hydroxylated monoclinic HfO2(-111) with terminal and bridging OH densities of 2.3 and 2.3 nm⁻² respectively, band of the C-H stretch of CH2 bonded to Al and C (the lower in wavenumber of 2 such; one mode per cell) at the reacting site after the step O-H* + AlEt3 → O-AlEt2* + C2H6, A_cell = 1.3 nm² by GGA-PBEsol (remark: not checked against measurements; the product may have lower forms) -> infrared intensity (per cell, field normal to the surface) 6.6 km/mol
OCH3-functionalized α-cristobalite SiO2(101) (4.9 groups/nm²), O atom (in HO2; bonded to O, and to C of the surface) of reacted O2 (turned into HO2 (with H from the slab, on C)), at a coverage of 0.61/nm² by HSE06 ΔSCF on r²SCAN+rVV10 geometries (remark: not checked against measurements; other products may be lower; less sure, as electrons probably drifted into a level that the hole pulls down) -> core-level O 1s binding-energy shift (relative to O bonded to 2 H in gaseous H2O) -1.07 eV